Calculated properties

K2Ru3O8 (space group C2/m) was studied in r²SCAN shifted to the HSE06 gap, where its computed onset above band gap equals 0.05 eV, its onset of direct absorption at 10 per μm equals 1.47 eV, its direct absorption at 589 nm equals 23 per μm and its efficiency of an ideal solar cell 0.5 μm thick by direct absorption equals 30.9 %.
Within r²SCAN+rVV10 shifted to the HSE06 gap, tetragonal CsAgMgTe2 (space group #119) is found to have a computed onset above band gap of 0.07 eV, an onset of direct absorption at 10 per μm of 3.45 eV, a direct absorption at 589 nm of 0.00 per μm and an efficiency of an ideal solar cell 0.5 μm thick by direct absorption of 9.7 %.
Within r²SCAN+rVV10 shifted to the HSE06 gap, LiAlPo2 (space group I-42d) is found to have a computed onset above band gap of 0.18 eV, an onset of direct absorption at 10 per μm of 2.89 eV, a direct absorption at 589 nm of 0.51 per μm and an efficiency of an ideal solar cell 0.5 μm thick by direct absorption of 17.9 %.
Within r²SCAN+U shifted to the HSE06 gap, Mn8O10Cl3 (space group P1) is found to have a computed onset above band gap of 0.01 eV, an onset of direct absorption at 10 per μm of 3.63 eV, a direct absorption at 589 nm of 0.00 per μm and an efficiency of an ideal solar cell 0.5 μm thick by direct absorption of 9.7 %.